Simulation summary

[HSE06 ΔSCF] amorphous Al2O3 on amorphous InGaZnO4, In atom (bonded to 4 O at 2.03 to 2.17 Å; 3.7 Å from the defect's centre; 0.5 Å into the amorphous InGaZnO4 from the interface) at an O vacancy with added N (charge +5; 3.5 Å into the amorphous InGaZnO4 from the interface) in a stack (remark: atoms' shifts narrowly missed their lab check; one small model of the interface; includes a wider rearrangement of the stack; an unsure alignment; atoms move off their sites; the defect has rebonded away from its first site): In 3d XPS peak shift toward higher binding energy from the average position inside the amorphous InGaZnO4 before the defect is introduced = 1.75 eV
[HSE06 ΔSCF on r2SCAN geometries] non-crystalline In–Ga–Zn oxide with [In]:[Ga]:[Zn] = 4:1:1, In atom (with a share of the trapped electrons; neighbours O at 2.09, 2.18, 2.19 and 2.43 Å; nearest metal Zn at 2.64 Å; 1.78 Å from the defect) at an O vacancy with one H 3.6 Å away (charge -1; as H on metal; the missing O was bonded to 2 In, 1 Ga and 1 Zn; the metals nearest to the vacant site are Zn at 1.8 Å, In at 1.8 Å, Zn at 2.5 Å, In at 2.7 Å and In at 3.5 Å) (remark: not checked against measurements; a learned potential made the glass; it may ionize in a larger cell; metals trap two of the electrons, and in HSE06 such forms are almost never as stable as charge +1; without the cell's charged background, about 0.2 eV higher per unit of positive charge): In 3d core-level shift (CLS) from the mean In binding energy in the pristine film = -0.60 eV